Calculated properties

With r2SCAN, we obtain for interstitial H (charge -1; with two electrons trapped on metals) in a-InZnO (In:Zn = 1:2) (remark: not checked against measurements; a learned potential made the glass; without the cell's charged background, about 0.2 eV higher per unit of positive charge; with the core hole its sign may differ; most sites may ionize in a larger cell; some sites include a lasting rearrangement of the glass; most sites are probably less stable than at charge +1) a site-averaged initial-state chemical shift of the O 1s binding energy (mean for O up to 4 Å from the defect, OH groups excluded, relative to their own defect-free values, 8 defect sites) of -0.09 eV, an initial-state O 1s binding energy shift (averaged over non-hydroxyl O within 4 Å of the defect, relative to the same atoms in the defect-free structure, minimum of 8 sites) of -0.27 eV and an initial-state O 1s BE shift (avg. over non-OH O within 4 Å of the defect vs. same atoms without it, max. of 8 sites) of 0.00 eV.
Calculations on an O atom (bonded to 2 Ga and 1 Zn; 3.44 Å from the defect) at an O vacancy holding two H (charge 0; as two H on metals; the missing O was bonded to 2 In, 1 Ga and 1 Zn; nearest metals Ga at 1.8 Å, In at 2.2 Å, In at 2.3 Å, Zn at 2.3 Å and In at 3.6 Å) in a-InGaZnO4 model prepared by cooling at 270 K/ps with r2SCAN (remark: not checked against measurements; a learned potential made the glass; with the core hole its sign may differ) yield an initial-state O 1s core-level binding energy shift relative to the O average in the defect-free film of 0.24 eV and a ΔEB(O 1s, initial state) with respect to the same site in the defect-free cell of -0.04 eV.
Calculations on an O atom (bonded to 3 In and 1 Zn; 3.71 Å from the defect) at interstitial H (charge -1; as H on metal; nearest metals In at 1.8 Å, Zn at 1.9 Å, In at 2.3 Å, Ga at 2.5 Å and Zn at 3.4 Å) in In-Ga-Zn oxide (amorphous, 5:1:3 metal atomic ratio) with r2SCAN (remark: not checked against measurements; a learned potential made the glass; usually not the lowest form at this charge; without the cell's charged background, about 0.2 eV higher per unit of positive charge; with the core hole its sign may differ) yield an initial-state O 1s core-level binding energy shift relative to the O average in the defect-free film of 0.12 eV and a ΔEB(O 1s, initial state) with respect to the same site in the defect-free cell of 0.04 eV.
Calculations on an O atom (bonded to 4 In; 2.91 Å from the defect) at an O vacancy (charge +2; the missing O was bonded to 4 In; nearest metals In at 1.9 Å, In at 2.3 Å, In at 2.6 Å, In at 2.8 Å and In at 3.0 Å) in In2O3 (amorphous) with r2SCAN (remark: not checked against measurements; a learned potential made the glass; without the cell's charged background, about 0.2 eV higher per unit of positive charge; with the core hole its sign may differ) yield an initial-state O 1s core-level binding energy shift relative to the O average in the defect-free film of 0.48 eV and a ΔEB(O 1s, initial state) with respect to the same site in the defect-free cell of 0.18 eV.
With r2SCAN, we obtain for an O atom (neighbours Ga at 1.82 Å (which has 4 O), Zn at 2.02 Å (5 O), In at 2.14 Å (6 O); 2.63 Å from the defect) at an O vacancy holding one H (charge -1; as H on metal; the missing O was bonded to 1 In, 1 Ga and 1 Zn; nearest metals Zn at 1.9 Å, In at 2.2 Å, Ga at 2.4 Å, Ga at 3.0 Å and Ga at 3.4 Å) in amorphous In-Ga-Zn oxide (In:Ga:Zn = 2:1:1) (remark: not checked against measurements; a learned potential made the glass; metals trap two of the electrons, and in HSE06 such forms are almost never as stable as charge +1; includes a lasting rearrangement of the glass; without the cell's charged background, about 0.2 eV higher per unit of positive charge; with the core hole its sign may differ) an initial-state O 1s core-level binding energy shift relative to the O average in the defect-free film of -0.35 eV and a ΔEB(O 1s, initial state) with respect to the same site in the defect-free cell of -0.53 eV.
Calculations on an O atom (bonded to 1 In, 1 Ga and 1 Zn; 3.32 Å from the defect) at interstitial H (charge +1; as a hydroxyl; nearest metals Zn at 2.5 Å, Zn at 2.6 Å, In at 2.8 Å, Zn at 2.9 Å and Zn at 3.0 Å) in In-Ga-Zn oxide (amorphous, 2:1:2 metal atomic ratio) with r2SCAN (remark: not checked against measurements; a learned potential made the glass; without the cell's charged background, about 0.2 eV higher per unit of positive charge; with the core hole its sign may differ) yield an initial-state O 1s core-level binding energy shift relative to the O average in the defect-free film of -0.07 eV and a ΔEB(O 1s, initial state) with respect to the same site in the defect-free cell of 0.06 eV.
Calculations on an O atom (bonded to 3 In; 2.83 Å from the defect) at an O vacancy holding one H (charge +1; as H on metal; the missing O was bonded to 3 In and 1 Ga; nearest metals Ga at 1.7 Å, In at 2.2 Å, In at 2.5 Å, Ga at 3.3 Å and In at 3.4 Å) in amorphous In-Ga oxide (In:Ga = 3:1) with r2SCAN (remark: not checked against measurements; a learned potential made the glass; without the cell's charged background, about 0.2 eV higher per unit of positive charge; with the core hole its sign may differ) yield an initial-state O 1s core-level binding energy shift relative to the O average in the defect-free film of -0.06 eV and a ΔEB(O 1s, initial state) with respect to the same site in the defect-free cell of -0.14 eV.
With r2SCAN, we obtain for an O atom (bonded to 2 In and 1 Ga; 3.67 Å from the defect) at interstitial H (charge +1; as a hydroxyl; nearest metals Zn at 2.4 Å, Zn at 2.5 Å, Ga at 2.6 Å, In at 2.7 Å and In at 2.8 Å) in In-Ga-Zn oxide (amorphous, 4:2:3 metal atomic ratio) (remark: not checked against measurements; a learned potential made the glass; without the cell's charged background, about 0.2 eV higher per unit of positive charge; with the core hole its sign may differ) an initial-state O 1s core-level binding energy shift relative to the O average in the defect-free film of -0.30 eV and a ΔEB(O 1s, initial state) with respect to the same site in the defect-free cell of 0.00 eV.